* HfZrO4 (space group Pc), Al on Hf's site, polar orthorhombic phase, Hf and Zr in alternate (001) planes, charge +1, spin 1, about C1 symmetry, nucleus: O with 1 Al at 1.88 Å and 2 Zr at 2.06 to 2.22 Å, 2.61 Å from the atom with the most spin: PBEsol on HSE06 geometries (remark: a lower, rearranged state exists; the sign means little, as η is near 1) ¹⁷O quadrupolar coupling constant C_Q -2.51 MHz
* monoclinic hafnium oxide (space group P2₁/c), Cr replacing Hf, charge +1, spin 1/2, about C1 symmetry, nucleus: O with 1 Cr at 1.83 Å and 2 Hf at 2.10 to 2.12 Å, 1.83 Å from the atom with the most spin: r²SCAN on HSE06 geometries ¹⁷O quadrupolar coupling constant C_Q -3.68 MHz, spin density integrated over the atom's Voronoi cell -0.013 electrons